low-density amorphous InGaZnO4 (5.24 g/cm³), Ga atom (bonded to 4 O; 3.12 Å from the defect) at interstitial H (charge -1; as H on metal; nearest metals Ga at 1.6 Å, In at 2.0 Å, Ga at 2.9 Å, Ga at 3.1 Å and Ga at 3.1 Å)
functional: r2SCAN
remark: such values missed their lab check; a learned potential made the glass; usually not the lowest form at this charge
⁷¹Ga QCC (C_Q): -11.6 MHz
EFG asymmetry parameter η: 0.47